Simulation summary

| compound | space group | theory | result |
|---|---|---|---|
| monoclinic potassium chromium hafnium selenide K3Cr2HfSe6 | C2/m | r2SCAN+rVV10 | quadrupole coupling size (Hf) 504 MHz; highest NQR line (Hf) 103 MHz |
| C11H7Cl3N2O | P-1 | r2SCAN+rVV10 | energy above hull 330 meV/atom; cohesive energy 4.98 eV/atom; density 1.70 g/cm³ |
| triclinic Bi2O(SO4)2 | P-1 | r2SCAN shifted to the HSE06 gap | refractive index at 589 nm (at 40° from b) 1.92; refractive index at 589 nm (at 26° from a) 1.92; refractive index at 589 nm (at 50° from b) 1.94 |
| tetragonal CsNa2PS4 | I-42m | r2SCAN with spin–orbit coupling | valence spin splitting 0.00 meV; valence spin splitting coefficient α 0.08 eV Å; conduction spin splitting 0.00 meV |
| LaAg2Al4Si | P4/nmm | r2SCAN | wavelength (dip in reflectance) 500 nm; reflectance (dip in reflectance) 50 % |
| monoclinic PbHSe | P2_1/c | r2SCAN shifted to the HSE06 gap with spin–orbit coupling | calculated onset above band gap 0.00 eV; onset of direct absorption at 10 per μm 1.43 eV; direct absorption at 589 nm 16 per μm; efficiency of an ideal solar cell 0.5 μm thick by direct absorption 33.6 % |
| cubic yttrium indium carbide Y6In2C | Fm-3m | r2SCAN | mean Bader charge (Y) 1.31 e; mean Bader charge (In) -2.39 e; mean Bader charge (C) -2.45 e |
| cubic Ti2NiIr intermetallic | Fm-3m | r2SCAN | states at the Fermi level 0.87 per eV per atom |
| trigonal Na3BrCl2 | P-3m1 | r2SCAN | energy of formation -2.00 eV/atom |
| orthorhombic lanthanum tin telluride La3SnTe2 | Immm | r2SCAN+rVV10 | states at the Fermi level per eV per atom of its element (La 5d) 0.52; states at the Fermi level per eV per atom of its element (La 4f) 0.092; states at the Fermi level per eV per atom of its element (Sn 5s) 0.003; states at the Fermi level per eV per atom of its element (Sn 5p) 0.16; states at the Fermi level per eV per atom of its element (Te 5s) 0.002; states at the Fermi level per eV per atom of its element (Te 5p) 0.052 |
| orthorhombic silver indium hafnium sulfide AgInHfS4 | Imma | r2SCAN | electrons per atom (filled shells, S 3p) 4.7; band centre from the valence band top (filled shells, S 3p) -2.71 eV |
| trigonal barium yttrium tin fluoride Ba2YSn2F11 | P3_2 | r2SCAN | field gradient Vzz (Y) -4.32 ×10²¹ V/m²; field gradient's asymmetry (Y) 0.99 |